We ran MACE-MPA-0 (machine-learned potential) on BeCd₃O₄ (space group I-42m) and found that its formation enthalpy is -1.50 eV atom⁻¹.
We ran r2SCAN+D3(BJ) on Mo₃SnS₇Te (space group P3m1) and found that its a-axis lattice constant is 3.317 Å, its c-axis length is 24.97 Å, its theoretical density is 5.295 g/cc and its nearest-neighbor distance averaged over all atoms is 2.477 Å.
We ran HSE06 hybrid DFT on Ca₂PF (space group Pmmn) and found that its calculated direct band gap is 1.909 eV.
We ran DFT (PBEsol) on ordered Mg₀.₇₅Zn₀.₂₅O (space group Pmmm) (+2.4% biaxial strain parallel to (001), zero out-of-plane strain) and found that its E(ε) − E(0) is 12.64 meV per atom and its mean in-plane stress σ_∥ (positive = tensile) is 8.877 GPa.
We ran HSE06 hybrid DFT on Hg₂PbSSe₂ (space group P3m1) and found that its formation enthalpy is -0.31 eV atom⁻¹.
When ordered Ga₀.₂Al₀.₈Sb (space group I-4) is calculated with DFT (PBEsol), the formation enthalpy is -0.12 eV atom⁻¹.
We ran r2SCAN meta-GGA on SrCaHf₃O₈ (space group Cm) (remark: doubtful) and found that its hole effective mass (harmonic mean over directions) is 2.523 m_0.
When GaAlBAs3 (space group P3m1) (-3% biaxial strain in the (0001) plane) is calculated with r2SCAN meta-GGA, the strain component in the direction normal to (0001) is 1.228 %.